Calculated properties

the gas-phase dissociative electron attachment e⁻ + HfH2F → HfH2⁻ + F
functional: PBE0-D3(BJ)//ωB97X-D3(BJ)
remark: not checked against measurements; a structure keeps a stray imaginary mode
Eth (thermochemical, 0 K): 6.41 eV

gas-phase dissociative electron attachment e⁻ + TaF5(NMe3) → TaF4(NMe3) + F⁻
functional: PBE0-D3(BJ)//ωB97X-D3(BJ)
remark: not checked against measurements
Eth (thermochemical, 0 K): 2.88 eV

dissociative (e,2e) reaction of gas-phase CHFBr2 leading to neutral CHBr2 and the F⁺ ion
functional: r2SCAN-D4//ωB97X-D3(BJ)
Eth (thermochemical, 0 K): 22.00 eV

gas-phase dissociative electron attachment e⁻ + SiMe2Ph → SiMe2⁻ + Ph
functional: r2SCAN-D4//ωB97X-D3(BJ)
remark: not checked against measurements
Eth (thermochemical, 0 K): 2.63 eV

gas-phase dissociative ionization e⁻ + GeEtCl → GeCl + C2H5⁺ + 2 e⁻
functional: ωB97M-V//ωB97X-D3(BJ)
remark: not checked against measurements
Eth (thermochemical, 0 K): 10.53 eV

gas-phase dissociative electron attachment e⁻ + PMe2(NHMe) → PMe(NHMe)⁻ + CH3
functional: PBE0-D3(BJ)//ωB97X-D3(BJ)
remark: not checked against measurements
Eth (thermochemical, 0 K): 2.55 eV

the gas-phase ion-pair formation e⁻ + Ru(iPrCp) → Ru⁺ + iPrCp⁻ + e⁻
functional: ωB97M-V//ωB97X-D3(BJ)
remark: not checked against measurements; an atom's spin-orbit lowering may be too small
Eth (thermochemical, 0 K): 8.47 eV

gas-phase dissociative ionization e⁻ + Mg(iPr)Cl → Mg(iPr) + Cl⁺ + 2 e⁻
functional: r2SCAN-D4//ωB97X-D3(BJ)
remark: not checked against measurements
Eth (thermochemical, 0 K): 17.79 eV

the gas-phase dissociative electron attachment e⁻ + GeH2Me2 → GeH2Me + CH3⁻
functional: ωB97M-V//ωB97X-D3(BJ)
remark: not checked against measurements
Eth (thermochemical, 0 K): 3.30 eV

gas-phase electron-impact dissociative ionization e + ZnCl(OAc) → Zn(OAc)⁺ + Cl + 2e
functional: r2SCAN-D4//ωB97X-D3(BJ)
remark: not checked against measurements
Eth (thermochemical, 0 K): 12.49 eV

gas-phase dissociative ionization e⁻ + NiCp → Ni + Cp⁺ + 2 e⁻
functional: CCSD(T)//ωB97X-D3(BJ)
remark: not checked against measurements
Eth (thermochemical, 0 K): 11.66 eV

the gas-phase dissociative ionization e⁻ + Mo(CO)(PF3) → Mo(PF3)⁺ + CO + 2 e⁻
functional: B2GP-PLYP-D3(BJ)//ωB97X-D3(BJ)
remark: not checked against measurements; a ground state's spin is unsure
Eth (thermochemical, 0 K): 8.27 eV